ring cleavage of surface-bound cyclo[C(C)CCCCHCH] to give the open-chain species CC(C)CHCHCC* on Ru(10-15) was studied in harmonic transition-state theory on r2SCAN+rVV10//rev-vdW-DF2 (remark: the same calculation in rev-vdW-DF2 missed its lab check on barriers), where its log10 of the forward rate constant in s⁻¹ at 200 °C equals 4.3, its log10 of the forward rate constant in s⁻¹ at 300 °C equals 5.9, its log10 of the forward rate constant in s⁻¹ at 400 °C equals 7.0 and its decadic logarithm of the backward rate coefficient in s⁻¹ at 300 °C equals -3.3.
the reaction MoI* → Mo* + I* on Mo(110) precovered with 14.3 Si per nm² (1.12 nm² cell) was studied in harmonic transition-state theory on RPBE//rev-vdW-DF2 (remark: the surface itself rearranges; an adsorbed state may be short-lived; the layer rearranges into a higher form than its reference, and a lower one may exist), where its log10 of the forward rate constant in s⁻¹ at 200 °C equals 8.8, its log10 of the forward rate constant in s⁻¹ at 300 °C equals 9.6 and its log10 of the forward rate constant in s⁻¹ at 400 °C equals 10.2.